## wurtzite GaN (No. 186), point defect Pt_Ga, charge +1, spin 1, about Cs symmetry, nucleus: Ga with 4 N at 1.93 to 1.96 Å, 3.18 Å from the atom with the most spin, mean of 2 alike
HSE06 hybrid DFT results
remark: the ground state is unsure; the isotropic part lacks core polarization
⁶⁹Ga isotropic hyperfine coupling: -4.85 MHz
Ga-69 dipolar hyperfine constant A_dip (A∥ = A_iso + 2A_dip): -1.07 MHz

## beta-Ga₂O₃, Zn_Ga-Liᵢ complex, charge +1, spin 1/2, on the Ga site with 4 O at a mean 1.84 Å, about C1 symmetry, nucleus: Ga with 4 O at 1.82 to 1.89 Å, 3.24 Å from the atom with the most spin
DD-PBE0 on HSE06 geometries results
remark: the isotropic part lacks core polarization
⁶⁹Ga isotropic hyperfine coupling: -34.9 MHz
Ga-69 dipolar hyperfine constant A_dip (A∥ = A_iso + 2A_dip): -0.49 MHz